Computed values

Calculations on NiAs2 (Fm-3m) (wavelength: 633, thickness: 10) with PBEsol, from the optical spectrum yield a ħω_p (Drude) of 4.95 eV.
Calculations on BaMg3Cd2 (P6/mmm) with r2SCAN, from the optical spectrum yield a ħω_p (Drude) of 4.81 eV.
Calculations on HfNb2C3 (P-3m1) (wavelength: 633, thickness: 10) with PBEsol, from the optical spectrum yield a ħω_p (Drude) of 5.50 eV.
Calculations on NbW2MoS8 (Pmm2) with r2SCAN, from the optical spectrum yield a ħω_p (Drude) of 1.72 eV.